Simulation summary

At the PBEsol level, Ge3Si2C in Imm2 shows a calculated band gap of 0.0 eV.
At the HSE06 level, B$_{2}$AsP in P-4m2 (1/1 superlattice) shows a calculated band gap of 1.9 eV.
According to MS1, NbMoSe$_{3}$Te in P3m1 ((0001) plane strained biaxially by -2%) has a calculated band gap of 0.0 eV.
According to HSEsol+SOC, AgGa3 in P4/mmm has a calculated band gap of 0.0 eV.